DFT results

[HISS] Cl2 O1 [I4₁/amd]: calculated E_g (direct) = 3.858 eV